[transition-state theory with Eckart tunneling on ωB97M-V//ωB97X-D3(BJ)] gas-phase protolysis of the iridium acetylacetonate Ir(acac)(CO)₂ by HBr to give IrBr(CO)₂ + Hacac (enol), Hacac: acetylacetone (enol), acac: acetylacetonate (remark: this method missed its lab check on rates): log10(k_∞/cm³ molecule⁻¹ s⁻¹) at 100 °C = -21.9, log10(k_∞/cm³ molecule⁻¹ s⁻¹) at 200 °C = -20.1, log10(k_∞/cm³ molecule⁻¹ s⁻¹) at 300 °C = -19.0, log10(k_∞/cm³ molecule⁻¹ s⁻¹) at 400 °C = -18.1
[transition-state theory with Eckart tunneling on PW6B95-D3(BJ)//ωB97X-D3(BJ)] homogeneous gas reaction GaF₃ + GeH₃ → GaF₂ + GeH₃F (abstraction route) (remark: overstated, as the saddle lies below the reactants): log10(k_∞/cm³ molecule⁻¹ s⁻¹) at 100 °C = -10.4, log10(k_∞/cm³ molecule⁻¹ s⁻¹) at 200 °C = -11.0, log10(k_∞/cm³ molecule⁻¹ s⁻¹) at 300 °C = -11.3, log10(k_∞/cm³ molecule⁻¹ s⁻¹) at 400 °C = -11.6
[transition-state theory with Eckart tunneling on PBE0-D3(BJ)//ωB97X-D3(BJ)] the gas-phase insertion MoO2Cl2 + GeH2 → MoO2(GeH2Cl)Cl (remark: the same calculation in ωB97M-V missed its lab check on rates; in ωB97M-V at 300 °C it's limited by collisions, so only an upper bound; overstated, as the saddle lies below the reactants; may be far slower at low pressure): log10(k_∞/cm³ molecule⁻¹ s⁻¹) at 100 °C = -9.5, log10(k_∞/cm³ molecule⁻¹ s⁻¹) at 200 °C = -9.5, log10(k_∞/cm³ molecule⁻¹ s⁻¹) at 300 °C = -9.4, log10(k_∞/cm³ molecule⁻¹ s⁻¹) at 400 °C = -9.4
[transition-state theory with Eckart tunneling on PW6B95-D3(BJ)//ωB97X-D3(BJ)] protonolysis reaction IrClF₅(g) + HCl(g) → IrCl₂F₄(g) + HF(g) (remark: the same calculation in ωB97M-V missed its lab check on rates; one step's saddle wasn't found in DFT; strong spin-orbit coupling is left out): log10(k_∞/cm³ molecule⁻¹ s⁻¹) at 100 °C = -22.6, log10(k_∞/cm³ molecule⁻¹ s⁻¹) at 200 °C = -20.3, log10(k_∞/cm³ molecule⁻¹ s⁻¹) at 300 °C = -18.9, log10(k_∞/cm³ molecule⁻¹ s⁻¹) at 400 °C = -17.8
[transition-state theory with Eckart tunneling on PW6B95-D3(BJ)//ωB97X-D3(BJ)] the gas-phase abstraction Rh(acac)(cod) + CH3 → Rh(cyclo[CH2CH2CHCHCH2CHCHCH])(acac) + CH4, acac: acetylacetonate, cod: 1,5-cyclooctadiene (remark: not checked against measurements): log10(k_∞/cm³ molecule⁻¹ s⁻¹) at 100 °C = -15.8, log10(k_∞/cm³ molecule⁻¹ s⁻¹) at 200 °C = -15.3, log10(k_∞/cm³ molecule⁻¹ s⁻¹) at 300 °C = -14.9, log10(k_∞/cm³ molecule⁻¹ s⁻¹) at 400 °C = -14.6
[transition-state theory with Eckart tunneling on PBE0-D3(BJ)//ωB97X-D3(BJ)] the gas-phase insertion NiCl2 + SiF2 → Ni(SiClF2)Cl (remark: the same calculation in ωB97M-V missed its lab check on rates; in ωB97M-V at 300 °C it's limited by collisions, so only an upper bound; needs a change of spin, so may be far slower; overstated, as the saddle lies below the reactants; may be far slower at low pressure): log10 of the high-pressure rate constant k_∞ (cm³ molecule⁻¹ s⁻¹) on the triplet potential energy surface at T = 100 °C = -9.5, log10 of the high-pressure rate constant k_∞ (cm³ molecule⁻¹ s⁻¹) on the triplet potential energy surface at T = 200 °C = -9.4, log10 of the high-pressure rate constant k_∞ (cm³ molecule⁻¹ s⁻¹) on the triplet potential energy surface at T = 300 °C = -9.4, log10 of the high-pressure rate constant k_∞ (cm³ molecule⁻¹ s⁻¹) on the triplet potential energy surface at T = 400 °C = -9.3
[transition-state theory with Eckart tunneling on PBE0-D3(BJ)//ωB97X-D3(BJ)] formation of IrH(CH₃O)Cl(CO)₃ from IrCl(CO)₃ and CH₃OH by gas-phase oxidative addition (remark: the same calculation in ωB97M-V missed its lab check on rates; may be far slower at low pressure): log10(k_∞/cm³ molecule⁻¹ s⁻¹) at 100 °C = -37.3, log10(k_∞/cm³ molecule⁻¹ s⁻¹) at 200 °C = -32.5, log10(k_∞/cm³ molecule⁻¹ s⁻¹) at 300 °C = -29.2, log10(k_∞/cm³ molecule⁻¹ s⁻¹) at 400 °C = -26.9
[transition-state theory with Eckart tunneling on ωB97M-V//ωB97X-D3(BJ)] gas-phase reaction Hf(CH3O)3Cp + SiH(OSiH3)3 → Hf(Si(OSiH3)3)(CH3O)3 + CpH, second reactant: a molecular model of a hydride; surface modeled: silica (remark: not checked against measurements; another of the model's groups binds in the highest saddle, which may lie too low): log10(k_∞/cm³ molecule⁻¹ s⁻¹) at 100 °C = -50.1, log10(k_∞/cm³ molecule⁻¹ s⁻¹) at 200 °C = -43.1, log10(k_∞/cm³ molecule⁻¹ s⁻¹) at 300 °C = -38.4, log10(k_∞/cm³ molecule⁻¹ s⁻¹) at 400 °C = -35.1